{"formula": "wurtzite GaN", "sg": "P63mc, hexagonal", "case": "boron–vacancy defect pair (B_Ga–Vac_Ga), charge -1, spin 1, about C1 symmetry, nucleus: B with 4 N at 1.60 to 1.66 Å, part of the defect, 1.6 Å from the atom with the most spin", "xc": "HSE06", "nuclear quadrupole coupling constant of ¹¹B [MHz]": -0.23, "electric field gradient asymmetry parameter": 0.31, "spin-up minus spin-down electron count in the atom's Voronoi cell [electrons]": -0.012, "net s-electron spin within the atom's projector augmented-wave sphere [electrons]": -0.005, "local p-channel spin population (PAW-sphere projection) [electrons]": -0.015}
{"formula": "4H-SiC", "sg": "P63mc", "case": "B on C's site next to interstitial O, 4H polytype, charge +2, spin 1/2, on the quasi-cubic site of C, about Cs symmetry, nucleus: B with 1 O at 1.32 Å and 2 Si at 1.96 Å, part of the defect and with the most spin", "xc": "HSE06", "nuclear quadrupole coupling constant of ¹¹B [MHz]": 4.68, "electric field gradient asymmetry parameter": 0.16, "spin-up minus spin-down electron count in the atom's Voronoi cell [electrons]": 0.278, "net s-electron spin within the atom's projector augmented-wave sphere [electrons]": 0.004, "local p-channel spin population (PAW-sphere projection) [electrons]": 0.180}
{"formula": "h-BN", "sg": "P63/mmc", "case": "vacancy of B next to a vacancy of N, at the measured lattice, charge -1, spin 1/2, about C2v symmetry, nucleus: B with 3 N at 1.44 to 1.47 Å, 2.87 Å from the atom with the most spin, mean of 2 alike", "xc": "HSE06", "nuclear quadrupole coupling constant of ¹¹B [MHz]": 3.63, "electric field gradient asymmetry parameter": 0.12, "spin-up minus spin-down electron count in the atom's Voronoi cell [electrons]": -0.002, "local p-channel spin population (PAW-sphere projection) [electrons]": -0.001}
{"formula": "β-Si3N4", "case": "boron–carbon defect pair (B_Si–C_Si), charge 0, spin 1/2, about C1 symmetry, nucleus: B with 4 N at 1.56 to 1.80 Å, part of the defect, 4.08 Å from the atom with the most spin", "xc": "r2SCAN on HSE06 geometries", "nuclear quadrupole coupling constant of ¹¹B [MHz]": 1.60, "spin-up minus spin-down electron count in the atom's Voronoi cell [electrons]": 0.000}
{"formula": "Si2N2O", "sg": "Cmc21, orthorhombic", "case": "boron–hydrogen defect pair (B_Si–H_i), charge +1, spin 1/2, about C1 symmetry, nucleus: B with 1 O at 1.43 Å and 3 N at 1.52 to 1.70 Å, part of the defect, 1.64 Å from the atom with the most spin", "xc": "HSE06", "nuclear quadrupole coupling constant of ¹¹B [MHz]": -1.25, "electric field gradient asymmetry parameter": 0.80, "spin-up minus spin-down electron count in the atom's Voronoi cell [electrons]": -0.013, "net s-electron spin within the atom's projector augmented-wave sphere [electrons]": -0.004, "local p-channel spin population (PAW-sphere projection) [electrons]": -0.013}
{"formula": "alpha-quartz SiO2", "case": "boron–magnesium defect pair (B_Si–Mg_Si), charge -2, spin 1/2, about C1 symmetry, nucleus: B with 4 O at 1.44 to 1.47 Å, part of the defect, 1.47 Å from the atom with the most spin", "xc": "r2SCAN on HSE06 geometries", "nuclear quadrupole coupling constant of ¹¹B [MHz]": -0.35, "spin-up minus spin-down electron count in the atom's Voronoi cell [electrons]": -0.015}
{"formula": "diamond cubic Si", "sg": "Fd-3m", "case": "B on Si's site next to interstitial Si, charge 0, spin 1/2, about Cs symmetry, nucleus: B with 4 Si at 1.98 to 2.14 Å, part of the defect and with the most spin", "xc": "HSE06", "remark": "this charge is never the stable one", "nuclear quadrupole coupling constant of ¹¹B [MHz]": -1.26, "electric field gradient asymmetry parameter": 0.40, "spin-up minus spin-down electron count in the atom's Voronoi cell [electrons]": 0.360, "net s-electron spin within the atom's projector augmented-wave sphere [electrons]": 0.015, "local p-channel spin population (PAW-sphere projection) [electrons]": 0.176}
{"formula": "zinc-blende Si0.5Ge0.5", "case": "boron–vacancy defect pair (B_Si–Vac_Si), an ordered alloy, charge -1, spin 1, about Cs symmetry, nucleus: B with 4 Ge at 2.08 to 2.19 Å, part of the defect, 5.89 Å from the atom with the most spin", "xc": "r2SCAN on HSE06 geometries", "nuclear quadrupole coupling constant of ¹¹B [MHz]": 0.54, "spin-up minus spin-down electron count in the atom's Voronoi cell [electrons]": 0.009}